First-principles data

In4AlAsSb4 (R3m); PET-OMat-S (machine-learned potential); elastic stiffness constant C44 17.19 GPa; ν_H 0.291; empirically estimated Vickers hardness 2.921 GPa; polycrystalline longitudinal sound velocity 3.571 km/s; transverse elastic wave velocity in the polycrystal 1.938 km/s; θ_D from the mean sound velocity 199.1 K